Simulation summary

YCoN in P4_2/mmc, (101) slab | r2SCAN | surface energy: 1.61 J m-2
Ag2BiZn2GaTe2O12 in I4_1/acd, (101) slab | r2SCAN | surface energy: 0.89 J m-2
Mg2Ga4Al in I4/mmm, (301) slab | r2SCAN (remark: perhaps lowered by a distortion) | surface energy: 0.82 J m-2
NaCa2AlSe4 in Pmn2_1, (010) slab | r2SCAN | surface energy: 0.29 J m-2
Ta2Ru4ZnSn in Fd-3m, (210) slab | r2SCAN | surface energy: 2.82 J m-2
KPrSnSe3 in P3m1, (01-13) slab | r2SCAN+rVV10 | surface energy: 0.44 J m-2
GeAs2S in Pmn21, (010) surface | r2SCAN+rVV10 | surface energy: 0.24 J m-2
Sc4Ga4Ti7GeNb4Sb4O48 in Cm, (010) slab | r2SCAN | surface energy: 1.13 J m-2
Bi2O2(TeO3) in Cm, (11-1) slab | r2SCAN | surface energy: 0.33 J m-2
GaSe in I4/mcm, (100) surface | r2SCAN (remark: perhaps lowered by a distortion) | surface energy: 0.18 J m-2
WO3 in P2, (100) surface | r2SCAN | surface energy: 0.58 J m-2
alpha-V2C, (110) slab | r2SCAN | surface energy: 3.34 J m-2
Ru2Al4Si in Pnma, (001) slab | r2SCAN | surface energy: 1.69 J m-2
CsK8Br in I4/mmm, (310) slab | r2SCAN+rVV10 | surface energy: 0.16 J m-2
LiZrSe2 in Fd-3m, (100) slab | r2SCAN | surface energy: 0.36 J m-2
Fe14GaAl in Cmmm, (110) surface | r2SCAN | surface energy: 2.42 J m-2
RbNi2P2 in Cmcm, (001) surface, no spin | r2SCAN | surface energy: 0.40 J m-2
Sr6Ca2ScO9 in P-31m, (2-1-11) slab | r2SCAN | surface energy: 0.57 J m-2
Pt6AlSn in Fm-3m, (110) slab | r2SCAN | surface energy: 1.78 J m-2
ordered Mg0.5Zn0.5O in Pmc2_1, (130) slab | r2SCAN | surface energy: 1.33 J m-2
Ba2Sr2AsPH2 in P21, (102) surface | r2SCAN+rVV10 | surface energy: 0.64 J m-2
ordered ReGe0.5Si0.5 in P-6m2, (10-12) slab | r2SCAN | surface energy: 2.21 J m-2
YAl(BO3)2 in R-3, (10-14) slab | r2SCAN | surface energy: 0.90 J m-2
SrLa3LuSi3O13 in P2_1, (111) slab | r2SCAN (remark: perhaps lowered by a distortion) | surface energy: 1.26 J m-2